{"formula": "wurtzite-structure AlN containing 8.33 at.% calcium and 8.33 at.% silicon relative to total cations", "case": "(0001) film at -2% biaxial strain, one quasi-random Al40Ca4Si4N48 cell", "xc": "r2SCAN meta-GGA", "remark": "the same calculation in r2SCAN+rVV10 missed its lab check", "in-plane optical dielectric constant (perpendicular to c)": 4.30, "optical dielectric constant along the c-axis": 4.52}
{"formula": "La-doped wurtzite AlN with La on 33.3% of cation sites", "case": "(0001) film at +3% biaxial strain, one quasi-random Al32La16N48 cell", "xc": "DFT-LDA", "remark": "the same calculation in r2SCAN+rVV10 missed its lab check", "in-plane optical dielectric constant (perpendicular to c)": 6.62, "optical dielectric constant along the c-axis": 6.54}
{"formula": "wz-AlN with Hf and compensating vacancies on 6.25% and 2.08% of the cation lattice sites, respectively", "case": "(0001) film at -1% biaxial strain, one quasi-random Al44Hf3N48 cell", "xc": "r2SCAN meta-GGA", "remark": "the same calculation in r2SCAN+rVV10 missed its lab check", "in-plane optical dielectric constant (perpendicular to c)": 4.36, "optical dielectric constant along the c-axis": 4.58}
{"formula": "Sc-doped wurtzite AlN with Sc on 16.7% of cation sites", "case": "(0001) film at -3% biaxial strain, one quasi-random Al40Sc8N48 cell", "xc": "r2SCAN meta-GGA", "remark": "the same calculation in r2SCAN+rVV10 missed its lab check", "in-plane optical dielectric constant (perpendicular to c)": 4.55, "optical dielectric constant along the c-axis": 4.77}